With ωB97M-V/SMD//B3LYP-D4 with no outer waters, we obtain for [Pt(C6H5N3)(H2O)3]²⁺(aq) (square planar, singlet, ligand bound by 1 ring N, protonated at ring N; ligand, in any protonation state: benzotriazole) a highest occupied molecular orbital (HOMO) energy of -9.407 eV, an E(LUMO) (may correspond to a diffuse state) of -0.011 eV, a continuum solvation energy of -825.8 kJ/mol and a dipole moment in the center-of-mass frame of 5.41 D. Calculations on the complex formed by silicon on the nitrogen site and a nitrogen vacancy in beta-trisilicon tetranitride (space group P63/m) (q = +2, point group C1) with r2SCAN meta-GGA yield a length of the defect's Si-N bond of 1.925 Å and a net integrated spin magnetization of 0 Bohr magnetons. Calculations on HfCl4 on clean Ir(111) (coverage 0.98 × 10¹⁴ cm⁻², molecular state) with r²SCAN+rVV10 yield an E_def(surface) of 0.28 eV, an adsorbate contribution to the deformation energy of 2.68 eV, an interaction energy of the deformed adsorbate and surface of -5.24 eV, a nonlocal correlation contribution to the adsorption energy (dispersion) of -0.85 eV, an adsorption ΔZPE of 0.02 eV and a largest harmonic wavenumber of the adsorbed species of 364 cm⁻¹. With HSE06 hybrid DFT, we obtain for the iridium interstitial in α-quartz silicon(IV) oxide (space group P3221) (M_tot = 0 μ_B at q = -1, M_tot = 1 μ_B at q = -2, metastable state at q = -1) a mass-weighted lattice relaxation ΔQ between the -1 and -2 charge states of 4.80 amu^½ Å and a maximum atomic displacement between charge states -1 and -2 of 0.34 Å. With r2SCAN meta-GGA, we obtain for F on O's site next to a vacancy of O in Si2N2O (space group Cmc21) (charge -1) (remark: such values missed their lab check; the frozen core may make Si's shifts 10 to 20% too large) a Si 2p EB(defective) − EB(pristine) in the initial-state picture for an atom 1.4 Å from the defect centre of -0.74 eV, a Si 2p EB(defective) − EB(pristine) in the initial-state picture for an atom 1.6 Å from the defect centre of -1.02 eV, a Si 2p EB(defective) − EB(pristine) in the initial-state picture for an atom 2.6 Å from the defect centre of -0.74 eV, a Si 2p EB(defective) − EB(pristine) in the initial-state picture for an atom 2.7 Å from the defect centre of -0.60 eV and a Si 2p EB(defective) − EB(pristine) in the initial-state picture for an atom 3.9 Å from the defect centre of -0.76 eV. With ωB97X-D3(BJ), we obtain for the transition state of the gas-phase reaction WF6 + cyclo[NHSiH2NHSiH2] → W(cyclo[NSiH2NHSiH2])F5 + HF (singlet path; second reactant: a molecular model of a silazane ring of two Si; surface modeled: silicon nitride) an interatomic distance R(W-F) of the cleaving bond of 2.36 Å, a breaking-bond W-F MBO of 0.33, an interatomic distance R(H-N) of the cleaving bond of 1.46 Å, a breaking-bond H-N MBO of 0.23, a length of the forming W–N bond of 2.02 Å and a forming-bond W-N Mayer BO of 0.92. With r²SCAN+rVV10, we obtain for HfCl4 adsorbed on a full inhibitor layer of methanethiol (bound by MeSH → CH3S* + ½ H2; 6.3 per nm²) on clean Ru(0001) surface (surface cell area 1.57 nm²) (remark: the inhibitors move aside, over an unknown barrier) a shortest distance from the molecule's Cl to the surface's Ru of 2.53 Å, a shortest hafnium–sulfur distance, from the molecule to an inhibitor of 2.66 Å, a precursor Hf height relative to the top of the undisturbed layer (highest heavy atom) of 0.5 Å and a q_Bader of the adsorbed molecule of -0.20 e. Calculations on Cl substituting for W at the coincidence interface of tetragonal WSi2(110) with Ta-terminated WC-type TaN(0001) (1 solute per 0.71 nm², 4:9 surface unit cell match, twist angle 0.2°, TaN strain 3.1% and 2.3%) with r2SCAN meta-GGA (remark: not checked against measurements; an idealized interface, with no sites tried inside the TaN; the host has moments that may be an artifact; the conductor would break within itself first) yield a free-surface segregation energy (substitutional, bulk WSi2 reference, solute on the WSi2 fracture face, negative = binding) of -6.94 eV. With harmonic transition-state theory on rev-vdW-DF2, we obtain for the reaction H2O* + I* → HI* + OH* on Ni/Si-terminated NiSi(111) (remark: this method missed its lab check on barriers) a log10 of the site-normalized forward rate constant in s⁻¹ at unit coverages, 200 °C of 7.4, a log10 of the site-normalized forward rate constant in s⁻¹ at unit coverages, 300 °C of 8.3, a log10 of the site-normalized forward rate constant in s⁻¹ at unit coverages, 400 °C of 8.9 and a 300 °C reverse rate constant per site at unit coverages, log10(k/s⁻¹) of 10.7. Calculations on anatase TiO2 ((100) film at -0.5% biaxial strain, space group Imma, the ideal anatase cell's axes, single domain at 0 K and fixed strain) with DFT (PBEsol) (remark: the same calculation in r2SCAN+rVV10 missed its lab check) yield a mean static relative permittivity of 51.1, a static k value in the film thickness direction of 67.2, a static dielectric constant ε0 in the a direction of 67.2, an εb(0) of 57.2 and a static k value in the c direction of 28.9. Calculations on C on B's site beside an adatom of H in free-standing monolayer h-BN with rev-vdW-DF2 (remark: not checked against measurements) yield a formation energy when neutral (from graphite, H2 gas and α-B) of 3.09 eV. Calculations on the reaction Mo((CH3)3CN)2* + O* → Mo(CH3C(CH2)(CH3)N)((CH3)3CN)* + OH* on Mo(111) with RPBE//rev-vdW-DF2 (remark: this method puts whole depositions too far uphill) yield a ΔrE for separately adsorbed species of 0.36 eV. Calculations on aqueous [Zn(C3H6NO3)(H2O)4]⁺ (octahedral, singlet, ligand bound by 1 amine N and 1 carboxyl O, protonated at alcohol O; ligand, in any protonation state: L-serinate) with ωB97M-V/SMD//B3LYP-D4 with 12 explicit outer waters yield a summed IAO partial charge of the outer waters of 0.23 e. With HSE06 on r²SCAN geometries, we obtain for an O atom (bonded to 1 In, 1 Ga and 1 Zn at 1.90 to 2.12 Å) in InGaZnO4 (amorphous, low density, 4.75 g/cm³) (quenched, defect-free, sample ID 5) (remark: such values missed their lab check; a learned potential made the glass) an oxygen-17 quadrupolar coupling C_Q of 5.89 MHz. Calculations on the gas-phase dissociative ionization e⁻ + SiH3(vinyl) → SiH2(vinyl) + H⁺ + 2 e⁻ with B2GP-PLYP-D3(BJ)//ωB97X-D3(BJ) (remark: not checked against measurements) yield a 0 K thermochemical threshold energy of 17.34 eV. Calculations on the electron-induced loss of a singly charged hydrogen cation from gas-phase NH2Br leaving neutral NHBr and 2 free electrons with PBE0-D3(BJ)//ωB97X-D3(BJ) (remark: not checked against measurements) yield a 0 K thermochemical threshold energy of 17.44 eV.